Calculated properties

We ran r²SCAN+rVV10 on RuCuO5 (P2_12_12, orthorhombic) and found that its maximum local magnetic moment is 0.64 Bohr magnetons, its saturation magnetisation μ_0M_s is 0.00 T and its magnitude of the spin polarization at the Fermi level is 0.00 %.

We ran HSE on Ba2PaVO6 (Fm-3m) and found that its maximum local magnetic moment is 1.54 Bohr magnetons and its lowest energy among non-FM spin configurations, referenced to FM is -4 meV per magnetic atom.

When Ti2O3 (Pbcn) is calculated with r²SCAN+U, the maximum local magnetic moment is 0.68 Bohr magnetons, the saturation magnetisation μ_0M_s is 0.00 T and the lowest energy among non-FM spin configurations, referenced to FM is -12.1 meV per magnetic atom.

When Ca4O3 (P-3m1, trigonal) is calculated with r²SCAN, the maximum local magnetic moment is 0.05 Bohr magnetons, the saturation magnetisation μ_0M_s is 0.00 T and the magnitude of the spin polarization at the Fermi level is 4 %.

When Fe2MnB4 (Immm, orthorhombic) is calculated with r²SCAN, the maximum local magnetic moment is 2.42 Bohr magnetons, the saturation magnetisation μ_0M_s is 0.00 T, the magnitude of the spin polarization at the Fermi level is 0.00 % and the lowest energy among non-FM spin configurations, referenced to FM is -34 meV per magnetic atom.

When Sn3MnLi2O8 (R-3m, rhombohedral) is calculated with r²SCAN+U, the maximum local magnetic moment is 4.27 Bohr magnetons, the saturation magnetisation μ_0M_s is 0.00 T and the lowest energy among non-FM spin configurations, referenced to FM is -3 meV per magnetic atom.

When FeLi2P4O12 (Pc, monoclinic) is calculated with HSE (remark: the magnetic order is undecided), the maximum local magnetic moment is 3.43 Bohr magnetons, the saturation magnetisation μ_0M_s is 0.00 T and the lowest energy among non-FM spin configurations, referenced to FM is 0.0 meV per magnetic atom.

We ran r²SCAN+rVV10 on FeMnSe2I (P-1, triclinic) (remark: the magnetic order is undecided) and found that its maximum local magnetic moment is 4.55 Bohr magnetons, its saturation magnetisation μ_0M_s is 0.05 T and its lowest energy among non-FM spin configurations, referenced to FM is -319 meV per magnetic atom.

We ran r²SCAN on Cu4ZrO4 (P-1) and found that its maximum local magnetic moment is 0.60 Bohr magnetons, its saturation magnetisation μ_0M_s is 0.00 T, its magnitude of the spin polarization at the Fermi level is 0.00 % and its lowest energy among non-FM spin configurations, referenced to FM is -34 meV per magnetic atom.

We ran r²SCAN+rVV10 on TiAl2Te5 (P2_1/m, monoclinic) (remark: the magnetic order is undecided) and found that its maximum local magnetic moment is 0.23 Bohr magnetons, its saturation magnetisation μ_0M_s is 0.01 T, its magnitude of the spin polarization at the Fermi level is 49 % and its lowest energy among non-FM spin configurations, referenced to FM is 0.0 meV per magnetic atom.

We ran r²SCAN on Mn3V3C4 (C2/m, monoclinic) and found that its maximum local magnetic moment is 2.83 Bohr magnetons, its saturation magnetisation μ_0M_s is 0.00 T, its magnitude of the spin polarization at the Fermi level is 0.00 % and its lowest energy among non-FM spin configurations, referenced to FM is -22 meV per magnetic atom.

When orthorhombic CuGeO3 (Pmma, orthorhombic) is calculated with r²SCAN+U, the maximum local magnetic moment is 0.73 Bohr magnetons, the saturation magnetisation μ_0M_s is 0.00 T and the lowest energy among non-FM spin configurations, referenced to FM is -15 meV per magnetic atom.

When TiCaC (P4/nmm, tetragonal) is calculated with r²SCAN (remark: the magnetic order is undecided), the maximum local magnetic moment is 0.08 Bohr magnetons and the saturation magnetisation μ_0M_s is 0.00 T.

We ran r²SCAN on HfMnGe (Pnma) and found that its maximum local magnetic moment is 3.31 Bohr magnetons, its saturation magnetisation μ_0M_s is 0.00 T, its magnitude of the spin polarization at the Fermi level is 0.00 % and its lowest energy among non-FM spin configurations, referenced to FM is -34 meV per magnetic atom.

We ran r²SCAN+U on VO2 (Pbca) and found that its maximum local magnetic moment is 0.81 Bohr magnetons, its saturation magnetisation μ_0M_s is 0.38 T and its lowest energy among non-FM spin configurations, referenced to FM is 16 meV per magnetic atom.

We ran r²SCAN+rVV10 on AuMnBa2Te2F3 (C2/m, monoclinic) and found that its maximum local magnetic moment is 4.32 Bohr magnetons, its saturation magnetisation μ_0M_s is 0.00 T and its lowest energy among non-FM spin configurations, referenced to FM is -72 meV per magnetic atom.